First-principles data

Task: estimate the r2SCAN+rVV10 result for P-6m2 MoP(10-11) on F-43m NbFeSb(110).
Answer: minimum distance across the interface d_min 2.27 Å and interface dipole potential 0.34 eV

Q: What does r2SCAN+rVV10 give for TmTl(110) on CaF2(110)?
A: The minimum distance across the interface d_min is 2.31 Å and the interface dipole potential is 3.19 eV.

Q: What does r2SCAN+rVV10 give for SiO2(001) (P4_32_12) on La2Sn2O7(100)?
A: The minimum distance across the interface d_min is 1.63 Å.

Task: estimate the r2SCAN+rVV10 result for ScPt3(100) on ZnGa2O4(100).
Answer: minimum distance across the interface d_min 1.91 Å and interface dipole potential -1.61 eV

Task: estimate the r2SCAN+rVV10 result for HfGe2(010) on orthorhombic SrZrO3(010).
Answer: minimum distance across the interface d_min 2.04 Å and interface dipole potential 2.09 eV

Q: What does r2SCAN+rVV10 give for TiSi2(010) (Cmcm) on NbO2(101)?
A: The minimum distance across the interface d_min is 1.78 Å and the interface dipole potential is -0.04 eV.

Task: estimate the r2SCAN+rVV10 result for Co2Si(100) on Ca2GeO4(100).
Answer: minimum distance across the interface d_min 1.93 Å and interface dipole potential 2.75 eV

Q: What does r2SCAN+rVV10 give for P6/mmm CoSn(0001) on I-42d CuPN2(100)?
A: The minimum distance across the interface d_min is 1.90 Å and the interface dipole potential is -0.70 eV.

Task: estimate the r2SCAN+rVV10 result for Ni3Se2(01-12) on Gd2Ti2O7(110).
Answer: minimum distance across the interface d_min 1.94 Å and interface dipole potential 0.80 eV

Q: What does r2SCAN+rVV10 give for YSe(100) on LiO(10-12)?
A: The minimum distance across the interface d_min is 2.04 Å and the interface dipole potential is 0.24 eV.

Q: What does r2SCAN+rVV10 give for Pt2Si3(0001) on ZrSiO4(100)?
A: The minimum distance across the interface d_min is 1.76 Å and the interface dipole potential is 0.40 eV.

Task: estimate the r2SCAN+rVV10 result for CoB(001) on La2Si2O7(001).
Answer: minimum distance across the interface d_min 1.42 Å and interface dipole potential 0.59 eV

Task: estimate the r2SCAN+rVV10 result for ThGe(100) on Si(100).
Answer: minimum distance across the interface d_min 2.46 Å and interface dipole potential -0.75 eV

Q: What does r2SCAN+rVV10 give for HfW2(110) on Ga7Te10(01-12)?
A: The minimum distance across the interface d_min is 2.52 Å and the interface dipole potential is -0.84 eV.

Q: What does r2SCAN+rVV10 give for ZrW2(111) on cubic ZrO2(111)?
A: The minimum distance across the interface d_min is 2.06 Å and the interface dipole potential is 1.09 eV.

Task: estimate the r2SCAN+rVV10 result for Fm-3m TaC(100) on Fm-3m LuN(100).
Answer: minimum distance across the interface d_min 2.03 Å and interface dipole potential 0.89 eV